First-principles data

r2SCAN+rVV10 shifted to the HSE06 gap predicts that monoclinic SnZn$_{2}$Rb$_{2}$Te$_{4}$ (C2/m) has a computed onset above band gap of 0.50 eV, an onset of direct absorption at 10 per μm of 2.79 eV, a direct absorption at 589 nm of 2.8 per μm and an efficiency of an ideal solar cell 0.5 μm thick by direct absorption of 17.7 %. DFT (r2SCAN) gives monoclinic CaSrSiS$_{4}$ (P2$_{1}$/m) a gap slope with pressure of -51.6 meV/GPa, a computed gap slope with log volume of 2.09 eV and a hydrostatic bulk modulus of 40.5 GPa.